Calculated properties

Crystal, Symmetry, System, Theory, E_f [eV]
Tl4GeI6, "P4/mnc, tetragonal", "neutral I monovacancy (VI), I-rich", r2SCAN+rVV10, 2.4
Sc2ZnN, Cmcm, "neutral Zn vacancy, Zn-rich", r2SCAN, 2.0
Pb3GeO5, P21, "neutral O vacancy, O-rich", r2SCAN, 3.3
Mg2Pt, "I4/mcm, tetragonal", "neutral Pt monovacancy (VPt), Pt-rich", r2SCAN, 2.8